intermetallic V3FeCo4 [I4/mmm, no. 139], under an applied pressure of 5 GPa
functional: GGA-PBEsol
DOS within ~0.4 eV of EF: 1.093 states/eV per atom
maximum local spin moment: 1.094 μB

Ge2Ir7Si2 [P3m1, no. 156]
functional: r²SCAN+rVV10
DOS within ~0.4 eV of EF: 0.511 states/eV per atom